DFT results

formula & space group & system & functional & remark & result & lab value \\
\hline
cobalt monosilicide (CoSi) & P6₃/mmc, hexagonal & - & PET-OMat-S (machine-learned potential) & - & ΔHf 0.07 eV atom⁻¹ & CoSi (P213): formation enthalpy -100 kJ/mol (298 K) \\
Ge2Sb2Te5 & Cm & -3% biaxial strain in the (001) plane & GGA-PBEsol & - & volume 28.5 Å3/atom & - \\
K2PbClF6 & Fm-3m & - & GGA-PBEsol & without LO-TO splitting & highest Γ-point phonon frequency 451 cm-1 & - \\
ordered Ta₀.₅Nb₀.₅MoCo₆ & P6̄m2, hexagonal & - & LAK & doubtful: it includes the strain energy of another functional's geometry & ΔHf 0.24 eV atom⁻¹ & - \\
La2NiS4 & I4/mmm & -3% uniaxial strain along [001] & HSE06 hybrid DFT & - & maximum local spin moment 0.702 μB & - \\
Li4Cl3Br & C2/m & +2.4% biaxial strain in the (010) plane & PBE0@PBE & - & calculated E_gap 7.25 eV & - \\
ordered Ba₀.₅Sr₀.₅TiO₃ & I4mm, tetragonal & - & GGA-PBEsol & - & lattice parameter a 5.557 Å; c-axis length 7.933 Å; mass density 5.649 g/cc; average nearest-neighbor distance ⟨dNN⟩ 2.083 Å; smallest first-neighbour distance of barium 2.754 Å; longest Ba bond length in the first coordination shell 2.830 Å & - \\
PtCoHfSi₂ & Cmme, orthorhombic & - & PET-OMat-S (machine-learned potential) & - & B0 183 GPa & - \\
SnSi₆C₇ & R3m, rhombohedral & -1.5% [0001] uniaxial strain & GGA-PBEsol & - & lattice parameter a 3.154 Å; c-axis length 53.48 Å; mass density 4.014 g/cc; average nearest-neighbor distance ⟨dNN⟩ 1.879 Å; smallest first-neighbour distance of silicon 1.826 Å; longest Si bond length in the first coordination shell 1.919 Å & - \\
AgFeF4 & P21/c & - & PBE+U & - & volume 14.5 Å3/atom & - \\
L12 FeNi₃ & Pm3̄m, cubic & - & GGA-PBE & - & mean density of states in a window of roughly ±0.2 eV centred on EF 0.699 states/eV per atom; avg. Fermi velocity vF 3.444 10⁵ m/s; near-EF spin polarization -58.96 %; maximum local spin moment 2.809 μB & ordered moment 2.99 μB (Cu3Au type, for Fe, ordered state) \\
ordered Sb₂Se₁.₅Te₁.₅ & - & two-dimensional crystal & r2SCAN meta-GGA & doubtful & valence band maximum below the vacuum level 5.09 eV & - \\
Ta3Mo5 & Pmmm & -3% biaxial strain in the (010) plane & PET-MAD-S 1.6 (machine-learned potential) & - & elastic strain energy 29.04 meV atom⁻¹; average in-plane stress (tensile positive) -10.07 GPa & - \\
Pd6GeSi2 & P-6 & -1% uniaxial strain along [0001] & r2SCAN meta-GGA & - & volume 14.4 Å3/atom & - \\
Rb2Au2Hf2PN3 & Fmm2 & - & GGA-PBEsol & - & volume 24.7 Å3/atom & - \\
PtIr₃ & Imm2, orthorhombic & - & GGA-PBE & - & mean density of states in a window of roughly ±0.2 eV centred on EF 1.382 states/eV per atom; avg. Fermi velocity vF 3.554 10⁵ m/s & - \\
K₂Si₃C & R32, rhombohedral & - & GGA-PBE & - & calculated E_gap 0.00 eV & - \\
C15 NbCo2 & Fd-3m & -1.5% biaxial strain in the (001) plane & GGA-PBE & doubtful & magnetic moment per atom 0.00 Bohr magnetons per atom & - \\
Sb₆STe₈ & - & two-dimensional crystal, +2.4% in-plane biaxial strain & AM05 & - & elastic strain energy 8.483 meV atom⁻¹; avg. in-plane σ2D (tension > 0) 1.703 N/m & - \\
Pd₂ThSi₂ & I4/mmm, tetragonal & (001) in-plane biaxial strain of +0.8% & GGA-PBEsol & without LO-TO splitting & highest Γ-point phonon frequency 420 cm-1 & - \\
RuTa & R3̄m, rhombohedral & - & r2SCAN meta-GGA & - & mass density 14.43 g/cc; average nearest-neighbor distance ⟨dNN⟩ 2.706 Å; lattice parameter a 3.004 Å; c-axis length 12.46 Å; min. NN distance for Ru 2.706 Å & RuTa (L1_0, P4/mmm): density 14.83 g/cm³ \\
WMo3Se2Te6 & P3m1 & -3% uniaxial strain along [1-100] & rev-vdW-DF2 & - & me* 0.50 m_0 & - \\
Zn₃Cd₃Se₂Te₄ & P3m1, trigonal & +3% [11̄00] uniaxial strain & GGA-PBE & - & elastic strain energy 3.832 meV atom⁻¹; stress along the uniaxial loading direction (positive for tension) 1.387 GPa & - \\
iron digermanide (FeGe₂) & P4/mmm, tetragonal & - & MACE-MPA-0 (machine-learned potential) & - & volume 14.5 Å3/atom & - \\
ordered MgS₀.₂₅Te₀.₇₅ & P4̄m2, tetragonal & - & GGA-PBE & - & total (electronic + ionic) dielectric constant 8.0 & - \\
ordered W₀.₅Mo₀.₅S₀.₇₅Se₁.₂₅ & Cm, monoclinic & (100) in-plane biaxial strain of +2% & r²SCAN+D3(BJ) & - & lattice parameter a 26.02 Å; length of lattice vector b 3.315 Å; c-axis length 5.742 Å; mass density 7.222 g/cc; average nearest-neighbor distance ⟨dNN⟩ 2.470 Å; smallest first-neighbour distance of sulfur 2.416 Å & - \\
MoLi₄O₄ & I4/m, tetragonal & - & PET-OMat-S (machine-learned potential) & - & frequency of the lowest Γ-point optical mode (negative values denote imaginary frequencies) 181.4 cm-1 & - \\
Ni₃Co₃Fe₂ & P4̄m2, tetragonal & (001) in-plane biaxial strain of -1% & GGA-PBE & - & mean density of states in a window of roughly ±0.2 eV centred on EF 0.797 states/eV per atom; near-EF spin polarization -58.03 %; maximum local spin moment 2.748 μB; elastic strain energy 1.946 meV atom⁻¹; average in-plane stress (tensile positive) -2.559 GPa & - \\
CoPt₂CrO₄ & C2/m, monoclinic & - & GGA-PBEsol & - & maximum local spin moment 2.659 μB & - \\
ZB indium(III) arsenide & - & -2.4% biaxial (001) strain at constant perpendicular cell length & r²SCAN+D3(BJ) & - & elastic strain energy 14.20 meV atom⁻¹; average in-plane stress (tensile positive) -3.560 GPa & - \\
AuNi₄Mn₂Si & R3̄m, rhombohedral & - & MS2 & - & mean density of states in a window of roughly ±0.2 eV centred on EF 0.682 states/eV per atom; near-EF spin polarization -34.94 %; maximum local spin moment 3.600 μB & - \\
Ru2Nb3N5 & R-3m & at 12 GPa & GGA-PBEsol & - & mean density of states in a window of roughly ±0.2 eV centred on EF 0.354 states/eV per atom & - \\